{"compound": "SrMg3Cu8", "space_group": "P3m1", "system": "Cd substituting for Mg (next to 12 Cu and 4 Mg), 1 in 9", "method": "r²SCAN+rVV10", "DOS within ~0.4 eV of EF [states/eV per atom]": 0.324}
{"compound": "TiZr2TaSe8", "space_group": "C2/m", "system": "Te substituting for Se (site 1 of 4), 1 in 16", "method": "HSE06+D3(BJ)", "DOS within ~0.4 eV of EF [states/eV per atom]": 0.254}
{"compound": "Au4Cu", "space_group": "C2/m", "method": "DFT (r2SCAN)", "DOS within ~0.4 eV of EF [states/eV per atom]": 0.273}
{"compound": "Mg2HfZrRh4", "space_group": "P4/mmm", "system": "neutral Mg vacancy (site 1 of 2), 32-atom cell", "method": "DFT (r2SCAN)", "DOS within ~0.4 eV of EF [states/eV per atom]": 0.277}
{"compound": "orthorhombic Ag₃Au₅Sn", "space_group": "#44", "method": "DFT-PBEsol", "DOS within ~0.4 eV of EF [states/eV per atom]": 0.287, "ΔH_mix relative to Ag₈Sn (I4/mmm) and Au₈Sn (I4/mmm) [meV atom⁻¹]": -45.12}
{"compound": "monoclinic Hf₅Nb₃CN₇", "space_group": "#6", "system": "neutral C self-interstitial (Cᵢ), calculated in a cell of 32 atoms", "method": "mTASK", "DOS within ~0.4 eV of EF [states/eV per atom]": 0.288}
{"compound": "monoclinic YNi₄Zn₈", "space_group": "#12", "system": "Co replacing Ni (CoNi), 1/8 substitution", "method": "DFT (r2SCAN)", "DOS within ~0.4 eV of EF [states/eV per atom]": 0.532}
{"compound": "monoclinic Ti₃SnC", "space_group": "#12", "system": "vanadium replacing Ti (site 2 of 2), 1/18 substitution", "method": "r²SCAN+SOC", "DOS within ~0.4 eV of EF [states/eV per atom]": 0.884}
{"compound": "TiRuGe", "space_group": "Pnma", "system": "neutral Ge-on-Ti antisite, 24-atom cell", "method": "SOGGA", "DOS within ~0.4 eV of EF [states/eV per atom]": 0.537}
{"compound": "tetragonal Mg₂IrSi₂", "space_group": "#127", "system": "neutral Si on the Mg site (SiMg), calculated in a cell of 40 atoms", "method": "DFT-PBEsol", "DOS within ~0.4 eV of EF [states/eV per atom]": 0.203}
{"compound": "monoclinic WPO₄F", "space_group": "#15", "method": "BEEF-vdW", "DOS within ~0.4 eV of EF [states/eV per atom]": 0.710}
{"compound": "MoSi2-type Au₂Al", "system": "In replacing Al (InAl), 1/9 substitution", "method": "HSE12", "DOS within ~0.4 eV of EF [states/eV per atom]": 0.203}